hexagonal ScNi2Sn (P6_3/mmc) by DFT-r2SCAN => dNN(Ni–Ni) 2.40 Å, NN Ni–Sn separation 2.59 Å, NN Sc–Ni separation 2.60 Å
monoclinic HfZr2Ni2Pd2As4 (Pm) by DFT-r2SCAN => NN Ni–As separation 2.36 Å, NN Pd–As separation 2.50 Å, NN Hf–As separation 2.59 Å, NN Zr–As separation 2.72 Å
monoclinic Ta4NbV (C2/m) by DFT-r2SCAN => NN Ta–V separation 2.79 Å, NN Ta–Nb separation 2.82 Å
tetragonal NiPd4Zn3 (P4/mmm) by DFT-r2SCAN => NN Ni–Pd separation 2.60 Å, NN Pd–Zn separation 2.60 Å
Hf4Ir3Cu (Pmm2) by DFT-r2SCAN => NN Hf–Ir separation 2.64 Å, NN Ir–Cu separation 2.76 Å
hexagonal Ti5GaSn3 (P6_3/mcm) by DFT-r2SCAN => NN Ti–Ga separation 2.60 Å, dNN(Ti–Ti) 2.78 Å, NN Ti–Sn separation 2.83 Å
monoclinic Mg5Ga4 (C2/m) by DFT-r2SCAN => dNN(Ga–Ga) 2.53 Å, NN Mg–Ga separation 2.73 Å
Ni2GaGeO6 (R3) by r2SCAN+U => NN Ge–O separation 1.86 Å, NN Ga–O separation 1.91 Å, NN Ni–O separation 1.96 Å
NbMoNi6 (Pmm2) by DFT-r2SCAN => dNN(Ni–Ni) 2.45 Å, NN Mo–Ni separation 2.51 Å, NN Nb–Ni separation 2.51 Å
CdBrF (P21/m) by r2SCAN+rVV10 => NN Cd–F separation 2.22 Å, NN Cd–Br separation 2.72 Å
monoclinic Ca8Ag2Bi (C2/m) by DFT-r2SCAN => NN Ca–Ag separation 3.07 Å, NN Ca–Bi separation 3.37 Å
tetragonal CrAg3Au12 (P4/mmm) by DFT-r2SCAN => dNN(Au–Au) 2.87 Å, NN Cr–Au separation 2.87 Å, NN Ag–Au separation 2.91 Å
rhombohedral Na4TlCe3S8 (R-3m) by DFT-r2SCAN => NN Ce–S separation 2.82 Å, NN Tl–S separation 2.89 Å, NN Na–S separation 2.91 Å
orthorhombic NaSrInI4 (Imma) by r2SCAN+rVV10 => NN Na–I separation 3.14 Å, NN Sr–I separation 3.21 Å, NN In–I separation 3.36 Å
tetragonal Ni7ZnSb2As2 (I4/mmm) by DFT-r2SCAN => NN Ni–As separation 2.30 Å, dNN(Ni–Ni) 2.51 Å, NN Ni–Zn separation 2.51 Å, NN Ni–Sb separation 2.58 Å
PbCuF4 (I4/mcm) by DFT-r2SCAN => NN Cu–F separation 1.89 Å, NN Pb–F separation 2.54 Å
LaNiIr (P-6m2) by DFT-r2SCAN => NN Ni–Ir separation 2.39 Å, NN La–Ir separation 3.16 Å
tetragonal TaNi9Al2 (P4/mmm) by DFT-r2SCAN => NN Ni–Al separation 2.47 Å, dNN(Ni–Ni) 2.49 Å, NN Ta–Ni separation 2.53 Å
orthorhombic Ni5CrO4(BO3)2 (Pmc2_1) by r2SCAN+U => NN B–O separation 1.37 Å, NN Ni–O separation 1.93 Å, NN Cr–O separation 1.94 Å
monoclinic Nb2CoIrSn2 (Pm) by DFT-r2SCAN => NN Nb–Co separation 2.53 Å, NN Co–Sn separation 2.56 Å, NN Nb–Ir separation 2.64 Å, NN Ir–Sn separation 2.66 Å
trigonal PmGd2N3 (P-3m1) by DFT-r2SCAN => NN Gd–N separation 2.50 Å, NN Pm–N separation 2.53 Å
perovskite CeLuO3 by r2SCAN+U => NN Lu–O separation 2.20 Å, NN Ce–O separation 2.33 Å
monoclinic La6AsP3S2 (C2/m) by r2SCAN+rVV10 => NN La–P separation 2.97 Å, NN La–S separation 3.01 Å, NN La–As separation 3.03 Å
trigonal CsDyGeI6 (P312) by r2SCAN+rVV10 => NN Ge–I separation 2.99 Å, NN Dy–I separation 3.02 Å, NN Cs–I separation 3.77 Å